DFT results

Mg₂Zn₅O₇ in R3m, neutral interstitial Li atom, supercell of 42 atoms; r²SCAN; largest shift of a host atom 0.178 Å